DFT-r2SCAN gives tetragonal tin dioxide (space group P4₂/mnm) (rutile-type structure, shear on (001) along [010], other stresses relaxed) (remark: on a k-mesh that may miss the band edges) a calculated band gap (at 0% shear strain) of 1.73 eV, a calculated band gap (at 1.4% shear strain) of 1.73 eV, a calculated band gap (at 3.5% shear strain) of 1.72 eV, a calculated band gap (at 7% shear strain) of 1.68 eV, a calculated band gap (at 10.5% shear strain) of 1.65 eV and a calculated band gap (at 14% shear strain) of 1.67 eV. r2SCAN+rVV10 predicts that cleavage on the (010) plane of P (space group Cmce) (black-phosphorus-type structure, axes a < c < b, cut between atomic planes 3.22 Å apart) (remark: on a k-mesh that may miss the band edges) has a calculated band gap (at a rigid opening of 1.05 Å) of 0.09 eV, a calculated band gap (at a rigid opening of 1.4 Å) of 0.13 eV, a calculated band gap (at a rigid opening of 1.9 Å) of 0.18 eV, a calculated band gap (at a rigid opening of 2.6 Å) of 0.23 eV and a calculated band gap (at a rigid opening of 3.6 Å) of 0.34 eV. HSE06 on r2SCAN geometries gives BeTe (space group F-43m) (in shear on (111) along [1-10], other stresses relaxed) (remark: on a coarse k-mesh that may miss the band edges) a band gap (at r2SCAN's highest stress) of 0.77 eV. HSE06 on r2SCAN geometries gives cubic silicon carbide (space group F4̄3m) (under (110)[11̄0] shear, all other stress components relaxed) (remark: on a coarse k-mesh that may miss the band edges) a band gap (at r2SCAN's highest stress) of 0.00 eV. DFT-r2SCAN gives InAs (space group F-43m) (in biaxial tension in (111), equal strains in the plane, free along its normal) (remark: on a k-mesh that may miss the band edges) a calculated band gap (at 10% biaxial strain) of 0.00 eV, a calculated band gap (at 12% biaxial strain) of 0.00 eV, a calculated band gap (at 14% biaxial strain) of 0.00 eV, a calculated band gap (at 16% biaxial strain) of 0.00 eV, a calculated band gap (at 18% biaxial strain) of 0.00 eV and a calculated band gap (at 20% biaxial strain) of 0.00 eV. DFT-r2SCAN gives cleavage on the (100) plane of BaTiO3 (space group P4mm) (tetragonal perovskite structure, cut between atomic planes 1.99 Å apart, with Ti and O outermost on one side and Ba and O on the other) (remark: in r2SCAN the structure is unstable, or nearly so, even before it's strained; on a k-mesh that may miss the band edges) a calculated band gap (at a rigid opening of 0.15 Å) of 2.17 eV, a calculated band gap (at a rigid opening of 0.3 Å) of 2.08 eV, a calculated band gap (at a rigid opening of 0.45 Å) of 1.97 eV, a calculated band gap (at a rigid opening of 0.6 Å) of 1.88 eV, a calculated band gap (at a rigid opening of 0.8 Å) of 1.76 eV and a calculated band gap (at a rigid opening of 1.05 Å) of 1.66 eV. r2SCAN+rVV10 gives hexagonal tungsten disulfide (space group P6₃/mmc) (2H phase, stretched in the [0001] direction, transverse and shear stresses relaxed) (remark: on a k-mesh that may miss the band edges) a calculated band gap (at 10% tensile strain) of 1.61 eV and a calculated band gap (at 12.5% tensile strain) of 1.70 eV. DFT-r2SCAN predicts that (111) cleavage with Fe occupying interstitial sites on the fracture plane in cubic silicon (space group Fd3̄m) (Fe areal density 1.95 nm⁻², i.e. 1 per 4 in-plane primitive cells, uncharged cell, interlayer spacing 2.36 Å at the cut) (remark: on a k-mesh that may miss the band edges) has a calculated band gap (at a rigid opening of 2.2 Å) of 0.44 eV. DFT-r2SCAN predicts that an ordered alloy formed by replacing 1 out of every 16 Ge atoms with Zn in germanium (space group Fd3̄m) (charge-neutral Ge₁₅Zn cell with F4̄3m symmetry, sheared on the (111) plane in the [112̄] direction, remaining stresses relaxed to zero) (remark: on a k-mesh that may miss the band edges) has a calculated band gap (from the highest filled to the lowest empty level, so zero if the guest adds carriers, at 0% shear strain) of 0.00 eV, a calculated band gap (from the highest filled to the lowest empty level, so zero if the guest adds carriers, at 1.4% shear strain) of 0.00 eV, a calculated band gap (from the highest filled to the lowest empty level, so zero if the guest adds carriers, at 3.5% shear strain) of 0.00 eV, a calculated band gap (from the highest filled to the lowest empty level, so zero if the guest adds carriers, at 7% shear strain) of 0.00 eV, a calculated band gap (from the highest filled to the lowest empty level, so zero if the guest adds carriers, at 10.5% shear strain) of 0.00 eV and a calculated band gap (from the highest filled to the lowest empty level, so zero if the guest adds carriers, at 14% shear strain) of 0.00 eV. DFT-r2SCAN gives cleavage along the (111) plane of cubic gallium arsenide (space group F4̄3m) (fracture surfaces ending in Ga and As layers respectively, originally 2.46 Å apart) (remark: on a k-mesh that may miss the band edges) a calculated band gap (at a rigid opening of 1.4 Å) of 0.00 eV, a calculated band gap (at a rigid opening of 1.9 Å) of 0.00 eV, a calculated band gap (at a rigid opening of 2.6 Å) of 0.00 eV and a calculated band gap (at a rigid opening of 3.6 Å) of 0.00 eV. r2SCAN+rVV10 gives hexagonal molybdenum disulfide (space group P6₃/mmc) (2H phase, stretched in the [0001] direction, transverse and shear stresses relaxed) (remark: on a k-mesh that may miss the band edges) a calculated band gap (at 0% tensile strain) of 1.02 eV, a calculated band gap (at 1% tensile strain) of 1.08 eV, a calculated band gap (at 2.5% tensile strain) of 1.15 eV, a calculated band gap (at 5% tensile strain) of 1.27 eV, a calculated band gap (at 7.5% tensile strain) of 1.38 eV and a calculated band gap (at 8.8% tensile strain) of 1.44 eV. HSE06 on r2SCAN geometries gives hexagonal germanium nitride (space group P6₃/m) (β-Si₃N₄ type, pure shear stress on the (0001) plane in the [1̄21̄0] direction) (remark: on a coarse k-mesh that may miss the band edges) a band gap (at r2SCAN's highest stress) of 2.76 eV. DFT-r2SCAN gives cleavage along the (0001) plane of hexagonal aluminum nitride (space group P6₃mc) (wurtzite, cleaved between planes 1.90 Å apart, Al-terminated on one face and N-terminated on the other) (remark: on a k-mesh that may miss the band edges) a calculated band gap (at a rigid opening of 0.15 Å) of 4.81 eV, a calculated band gap (at a rigid opening of 0.3 Å) of 4.26 eV, a calculated band gap (at a rigid opening of 0.45 Å) of 3.63 eV, a calculated band gap (at a rigid opening of 0.6 Å) of 2.98 eV, a calculated band gap (at a rigid opening of 0.8 Å) of 2.17 eV and a calculated band gap (at a rigid opening of 1.05 Å) of 1.31 eV. PBEsol on rescaled r2SCAN geometries predicts that a freestanding [100]-oriented nanowire, 0.58 nm in diameter, of cubic platinum dialuminide (space group Fm3̄m) (modeled as a periodic Al₆Pt₃ cell of 9 atoms) has a calculated band gap of 0.34 eV. As measured, undoped PtAl2 (Fm-3m) has a band gap of 0 eV (a metal, no gap). DFT-r2SCAN gives cubic lithium fluoride (space group Fm3̄m) (under (111)[112̄] shear, all other stress components relaxed) (remark: on a k-mesh that may miss the band edges; past the first instability in r2SCAN) a calculated band gap (at 42% shear strain) of 8.15 eV, a calculated band gap (at 45.5% shear strain) of 7.97 eV and a calculated band gap (at 49% shear strain) of 7.79 eV. HSE06 on r2SCAN geometries predicts that GaP (space group F-43m) (in shear on (111) along [1-10], other stresses relaxed) (remark: on a coarse k-mesh that may miss the band edges) has a band gap (at r2SCAN's highest stress) of 0.00 eV. HSE06 on r2SCAN geometries predicts that monoclinic gallium oxide (space group C2/m) (isostructural with β-Ga2O3, b < c < a setting, β = 104°, uniaxial deformation normal to (010) without Poisson relaxation) (remark: past the first instability in r2SCAN; on a coarse k-mesh that may miss the band edges) has a band gap (at r2SCAN's highest stress) of 2.16 eV. DFT-r2SCAN predicts that cleavage along the (111) plane of cubic aluminum arsenide (space group F4̄3m) (fracture surfaces ending in Al and As layers respectively, originally 2.46 Å apart) (remark: on a k-mesh that may miss the band edges) has a calculated band gap (at a rigid opening of 1.05 Å) of 0.80 eV, a calculated band gap (at a rigid opening of 1.4 Å) of 0.38 eV, a calculated band gap (at a rigid opening of 1.9 Å) of 0.00 eV, a calculated band gap (at a rigid opening of 2.6 Å) of 0.00 eV and a calculated band gap (at a rigid opening of 3.6 Å) of 0.00 eV.